{"compound": "Mn2OS", "space_group": "I-42d", "method": "DFT-PBE", "net magnetization [Bohr magnetons per atom]": 0.0}
{"compound": "MnRuCl6", "space_group": "C2", "method": "r2SCAN+rVV10", "crystal density [g/cm^3]": 3.36, "decomposition energy (negative if stable) [meV atom⁻¹]": -16, "E_coh [eV per atom]": 3.39, "electronic density of states at the Fermi level N(E_F) [per eV per atom]": 0.23}
{"compound": "YHfF₇", "space_group": "P2₁", "method": "DFT-r2SCAN", "crystal density [g/cm^3]": 4.81, "decomposition energy (negative if stable) [meV atom⁻¹]": 14, "E_coh [eV per atom]": 6.09}
{"compound": "KNaCu₄Te₄", "space_group": "P6₃/mmc", "method": "DFT-r2SCAN", "net magnetization [Bohr magnetons per atom]": 0.0}
{"compound": "Ba₃(BO₃)As", "space_group": "P6₃/mmc", "method": "DFT-PBE", "crystal density [g/cm^3]": 4.84, "E_coh [eV per atom]": 5.33}
{"compound": "CoFeVO₄", "space_group": "Imma", "system": "double counting: fixed, kelvin: 600", "method": "PBEsol+DMFT at 600 K with a fixed double counting, paramagnetic", "band gap of the paramagnetic state from DMFT [eV]": 0.0, "largest long-time local moment (z component, paramagnetic DMFT) [μ_B]": 3.8, "largest DMFT instantaneous local moment m_inst along the spin quantisation axis [μ_B]": 3.90}
{"compound": "LiMgVF₇", "space_group": "P1", "method": "r2SCAN+U", "remark": "the magnetic order is undecided", "maximum local magnetic moment [μ_B]": 0.77, "μ_0M_s [T]": 0.11, "ferromagnetic stabilization energy relative to the lowest competing magnetic order [meV per magnetic atom]": 0.0}
{"compound": "Ag₃VO₄", "space_group": "P1", "system": "nonmagnetic calculation", "method": "DFT-r2SCAN", "formation energy per atom [eV per atom]": -1.2}
{"compound": "Sr3Ta5O15", "space_group": "P4/mmm", "system": "compare: mixture", "method": "PBEsol against the same mixture", "formation energy with respect to competing phases (PBEsol) [meV atom⁻¹]": 12}
{"compound": "SrCaSi₂N₄", "space_group": "I-4", "method": "DFT-r2SCAN", "formation energy per atom [eV per atom]": -1.4}
{"compound": "RbPaS₃", "space_group": "Pm-3m", "method": "an optimally tuned hybrid with spin-orbit coupling", "computed band gap [eV]": 2.1}
{"compound": "LiMn₃S₄", "space_group": "I-42m", "method": "DFT-r2SCAN", "mean atomic volume [A^3/atom]": 21}
{"compound": "Li3AlF6", "space_group": "C2/m", "method": "DFT-r2SCAN", "computed band gap [eV]": 9.2}
{"compound": "MgPd₂Cd", "space_group": "P4/mmm", "system": "nonmagnetic calculation", "method": "DFT-r2SCAN", "crystal density [g/cm^3]": 8.92, "E_coh [eV per atom]": 3.34, "electronic density of states at the Fermi level N(E_F) [per eV per atom]": 0.24}
{"compound": "Lu3AgSiS7", "space_group": "P63", "method": "r2SCANh", "computed smallest valence-to-conduction band separation at the same k-point [eV]": 3.16, "crystal density [g/cm^3]": 6.18, "decomposition energy (negative if stable) [meV atom⁻¹]": 71}
{"compound": "AcMgZn₂", "space_group": "Fm-3m", "method": "DFT-r2SCAN", "formation energy per atom [eV per atom]": -0.2}